Within rVV10, Mo3SnS7Te in P3m1 (uniaxial strain ∥ [1-100]: +1%, transverse dimensions constant) is found to have a minimum optical phonon frequency ω_min at the Γ point (imaginary modes negative) of 12.39 cm^-1.

Ag2VPO6 in C2/m ((010) biaxial strain, ε = +2%) was studied in DD-r2SCANH, where its computed direct band gap equals 4.163 eV.

9R-barium ruthenate in R-3m was studied in r²SCAN, where its minimum optical phonon frequency ω_min at the Γ point (imaginary modes negative) equals 70.22 cm^-1.

Within GLLB-SC, Mg2HgZn3Te6 in P3m1 is found to have a computed band gap Eg of 1.2 eV.

BeCu2SnSeS3 in P1 was studied in PBEsol, where its me* equals 0.12 m0.

Within r²SCAN, VRh2Ga in Fm-3m is found to have an electronic DOS in a window of about ±0.2 eV centered on the Fermi energy of 0.998 states/eV per atom, an average vF of 1.869 10⁵ m/s, a DOS spin polarization near EF of 85.62 % and a largest local spin magnetic moment μ_spin of 1.561 μ_B.

Within HSE06, calcium nitride (Ca3N2) in P-3m1 ((10-10) plane strained biaxially by +2.4%, remaining dimensions unchanged) is found to have a mean distance to the closest neighbouring atom of 2.432 Å, a shortest Ca nearest-neighbour distance of 2.356 Å and a first-shell Ca bond distance (max.) of 2.798 Å.

K2Cd2SPo2 in C2/m was studied in PBEsol, where its reciprocal of the direction-averaged inverse hole effective mass equals 0.602 m0, its arithmetic mean of the Voigt and Reuss shear moduli equals 6.61 GPa, its E_Hill equals 17.59 GPa, its highest zone-center phonon frequency of the computed cell equals 314.1 cm^-1, its Poisson's ratio from the Hill-averaged bulk and shear moduli equals 0.331 and its longitudinal sound velocity vl (polycrystalline) equals 2.225 km s⁻¹.